According to r2SCAN, an H atom (neighbours Ga at 1.67 Å (which has 3 O), In at 2.09 Å (4 O), In at 2.43 Å (5 O); nearest O at 2.52 and 2.60 Å) at an O vacancy holding one H (charge 0; as H on metal; the missing O was bonded to 3 In and 1 Ga; nearest metals In at 2.0 Å, Ga at 2.1 Å, In at 2.2 Å, In at 2.3 Å and Zn at 3.2 Å) in amorphous In-Ga-Zn oxide (In:Ga:Zn = 3:1:2) (remark: not checked against measurements; a learned potential made the glass; it may ionize in a larger cell; this form is never the stable one in HSE06) has a ¹H isotropic hyperfine coupling constant of 103 MHz, a principal ¹H hyperfine coupling constant of least magnitude of 97.0 MHz, a ¹H hyperfine interaction along the principal axis of second-strongest coupling of 99.0 MHz and a ¹H hyperfine coupling tensor principal component (largest in magnitude) of 112 MHz.
According to HSE06 on r²SCAN geometries, an H atom (neighbours Zn at 1.74 Å (which has 3 O), Ga at 1.76 Å (4 O); nearest O at 2.54 and 2.63 Å) at an O vacancy holding one H (charge 0; as H on metal; the missing O was bonded to 1 In, 1 Ga and 1 Zn; nearest metals Ga at 1.9 Å, In at 2.0 Å, Zn at 2.3 Å, In at 2.8 Å and Ga at 3.0 Å) in amorphous phase of In-Ga-Zn-O with 3:2:1 cation stoichiometry (remark: not checked against measurements; a learned potential made the glass; it may ionize in a larger cell; this form is never the stable one in HSE06) has a ¹H isotropic hyperfine coupling constant of 41.2 MHz, a principal ¹H hyperfine coupling constant of least magnitude of 35.5 MHz, a ¹H hyperfine interaction along the principal axis of second-strongest coupling of 36.5 MHz and a ¹H hyperfine coupling tensor principal component (largest in magnitude) of 51.6 MHz.
At the LAK on r²SCAN geometries level, an H atom (neighbours Zn at 1.64 Å (which has 3 O), Zn at 1.73 Å (3 O); nearest O at 2.65 and 2.77 Å) at an O vacancy holding one H (charge 0; as H on metal; the missing O was bonded to 1 In and 3 Zn; nearest metals Zn at 2.0 Å, Zn at 2.2 Å, Zn at 2.3 Å, In at 2.4 Å and Zn at 2.7 Å) in a-InZnO (In:Zn = 1:2) (remark: not checked against measurements; a learned potential made the glass; it may ionize in a larger cell; this form is never the stable one in HSE06) shows a ¹H isotropic hyperfine coupling constant of 27.4 MHz, a principal ¹H hyperfine coupling constant of least magnitude of 23.9 MHz, a ¹H hyperfine interaction along the principal axis of second-strongest coupling of 24.3 MHz and a ¹H hyperfine coupling tensor principal component (largest in magnitude) of 33.8 MHz.
According to HSE06 on r²SCAN geometries, an H atom (neighbours Ga at 1.64 Å (which has 4 O), In at 2.14 Å (5 O); nearest O at 2.49 and 2.56 Å) at an O vacancy holding one H (charge 0; as H on metal; the missing O was bonded to 1 In and 2 Ga; nearest metals In at 1.6 Å, Ga at 2.0 Å, Ga at 2.7 Å, Ga at 3.5 Å and In at 3.7 Å) in a-InGaO (In:Ga = 1:1) (remark: not checked against measurements; a learned potential made the glass; this form is never the stable one in HSE06) has a ¹H isotropic hyperfine coupling constant of 12.8 MHz, a principal ¹H hyperfine coupling constant of least magnitude of 10.8 MHz, a ¹H hyperfine interaction along the principal axis of second-strongest coupling of 11.4 MHz and a ¹H hyperfine coupling tensor principal component (largest in magnitude) of 16.3 MHz.
According to HSE06 on r²SCAN geometries, an H atom (neighbours Ga at 1.60 Å (which has 3 O), Zn at 1.85 Å (3 O); nearest O at 2.64 and 2.65 Å) at an O vacancy holding two H (charge +1; as one H on metal and a hydroxyl; the missing O was bonded to 2 Ga and 2 Zn; nearest metals Zn at 1.7 Å, Ga at 1.9 Å, Ga at 2.3 Å, Zn at 2.5 Å and Ga at 3.4 Å) in amorphous phase of In-Ga-Zn-O with 1:3:2 cation stoichiometry (remark: not checked against measurements; a learned potential made the glass; it may ionize in a larger cell; this form is never the stable one in HSE06) has a ¹H isotropic hyperfine coupling constant of 39.7 MHz, a principal ¹H hyperfine coupling constant of least magnitude of 30.7 MHz, a ¹H hyperfine interaction along the principal axis of second-strongest coupling of 32.1 MHz and a ¹H hyperfine coupling tensor principal component (largest in magnitude) of 56.3 MHz.
According to LAK on r²SCAN geometries, an H atom (neighbours Zn at 1.68 Å (which has 3 O), Ga at 1.95 Å (4 O); nearest O at 2.62 and 2.69 Å) at interstitial H (charge 0; as H on metal; nearest metals Zn at 1.7 Å, Ga at 2.0 Å, Zn at 3.3 Å, Zn at 3.7 Å and In at 3.7 Å) in a-InGaZnO4 (low density, 4.75 g/cc) (remark: a learned potential made the glass; the structure isn't a minimum in HSE06; this form is never the stable one in HSE06) has a ¹H isotropic hyperfine coupling constant of 489 MHz, a principal ¹H hyperfine coupling constant of least magnitude of 486 MHz, a ¹H hyperfine interaction along the principal axis of second-strongest coupling of 488 MHz and a ¹H hyperfine coupling tensor principal component (largest in magnitude) of 492 MHz.
At the HSE06 on r²SCAN geometries level, an H atom (neighbours Zn at 1.77 Å (which has 3 O), Zn at 1.87 Å (4 O); nearest O at 2.51 and 2.60 Å) with the most spin in its sphere at interstitial H (charge 0; as H on metal; nearest metals Zn at 1.8 Å, Zn at 1.9 Å, Zn at 3.0 Å, Ga at 3.2 Å and Zn at 3.3 Å) in a-GaZnO (Ga:Zn = 1:1) (remark: a learned potential made the glass; the structure isn't a minimum in HSE06; this form is never the stable one in HSE06) shows a ¹H isotropic hyperfine coupling constant of 884 MHz, a principal ¹H hyperfine coupling constant of least magnitude of 883 MHz, a ¹H hyperfine interaction along the principal axis of second-strongest coupling of 883 MHz and a ¹H hyperfine coupling tensor principal component (largest in magnitude) of 886 MHz.
At the LAK on r²SCAN geometries level, an H atom (neighbours Zn at 1.76 Å (which has 4 O), Zn at 1.85 Å (4 O); nearest O at 2.41 and 2.43 Å) with the most spin in its sphere at interstitial H (charge 0; as H on metal; nearest metals Zn at 1.8 Å, Zn at 1.8 Å, In at 3.6 Å, In at 3.6 Å and Zn at 3.6 Å) in amorphous In-Zn oxide (In:Zn = 1:1) (remark: a learned potential made the glass; this form is never the stable one in HSE06) shows a ¹H isotropic hyperfine coupling constant of 798 MHz, a principal ¹H hyperfine coupling constant of least magnitude of 797 MHz, a ¹H hyperfine interaction along the principal axis of second-strongest coupling of 798 MHz and a ¹H hyperfine coupling tensor principal component (largest in magnitude) of 799 MHz.
According to HSE06 on r²SCAN geometries, an H atom (neighbours Ga at 1.68 Å (which has 2 O), Ga at 1.74 Å (4 O); nearest O at 2.52 and 2.67 Å) at an O vacancy holding one H (charge 0; as H on metal; the missing O was bonded to 3 Ga; nearest metals Ga at 1.6 Å, Ga at 1.8 Å, Ga at 2.3 Å, Ga at 3.4 Å and Ga at 3.5 Å) in a-GaZnO (Ga:Zn = 5:1) (remark: not checked against measurements; a learned potential made the glass; this form is never the stable one in HSE06) has a ¹H isotropic hyperfine coupling constant of 138 MHz, a principal ¹H hyperfine coupling constant of least magnitude of 132 MHz, a ¹H hyperfine interaction along the principal axis of second-strongest coupling of 136 MHz and a ¹H hyperfine coupling tensor principal component (largest in magnitude) of 146 MHz.
At the HSE06 on r²SCAN geometries level, an H atom (neighbours Zn at 1.71 Å (which has 4 O), Ga at 1.91 Å (5 O); nearest O at 2.35 and 2.36 Å) with the most spin in its sphere at interstitial H (charge 0; as H on metal; nearest metals Zn at 1.7 Å, Ga at 1.9 Å, Ga at 2.6 Å, Zn at 2.8 Å and Ga at 3.4 Å) in a-GaZnO (Ga:Zn = 2:1) (remark: a learned potential made the glass; the structure isn't a minimum in HSE06; this form is never the stable one in HSE06) shows a ¹H isotropic hyperfine coupling constant of 990 MHz, a principal ¹H hyperfine coupling constant of least magnitude of 986 MHz, a ¹H hyperfine interaction along the principal axis of second-strongest coupling of 990 MHz and a ¹H hyperfine coupling tensor principal component (largest in magnitude) of 995 MHz.
According to r2SCAN, an H atom (neighbours Zn at 1.67 Å (which has 4 O), Zn at 1.72 Å (3 O); nearest O at 2.33 and 2.37 Å) at interstitial H (charge 0; as H on metal; nearest metals Zn at 1.7 Å, Zn at 1.7 Å, Zn at 2.5 Å, Zn at 2.9 Å and Zn at 3.0 Å) in a-InZnO (In:Zn = 1:5) (remark: a learned potential made the glass; the structure isn't a minimum in HSE06; this form is never the stable one in HSE06) has a ¹H isotropic hyperfine coupling constant of 556 MHz, a principal ¹H hyperfine coupling constant of least magnitude of 554 MHz, a ¹H hyperfine interaction along the principal axis of second-strongest coupling of 556 MHz and a ¹H hyperfine coupling tensor principal component (largest in magnitude) of 557 MHz.
According to HSE06 on r²SCAN geometries, an H atom (neighbours Zn at 1.85 Å (which has 4 O); nearest O at 2.18 and 2.38 Å) with the most spin in its sphere at interstitial H (charge 0; as H on metal; nearest metals Zn at 1.9 Å, Zn at 2.8 Å, Zn at 3.0 Å, In at 3.0 Å and In at 3.1 Å) in amorphous In-Zn oxide (In:Zn = 5:1) (remark: a learned potential made the glass; this form is never the stable one in HSE06) has a ¹H isotropic hyperfine coupling constant of 1155 MHz, a principal ¹H hyperfine coupling constant of least magnitude of 1151 MHz, a ¹H hyperfine interaction along the principal axis of second-strongest coupling of 1156 MHz and a ¹H hyperfine coupling tensor principal component (largest in magnitude) of 1158 MHz.